At the r²SCAN level, Ca6GaAl (I4/mmm) shows an elastic shear modulus of 17.1 GPa, a Young's modulus of elasticity of 41.7 GPa, a Poisson ratio of 0.22, a ρ of 2.07 g/cm3, a bulk modulus (K) of 24.7 GPa and a universal elastic anisotropy index of 0.68.
According to r²SCAN, Ca2CeZrP4 (P2/m) has an electron effective mass along b of 0.18 mₑ, an effective electron mass at 3° to the [101] direction of 0.24 mₑ and an effective electron mass at 4° to the [10−1] direction of 1.2 mₑ.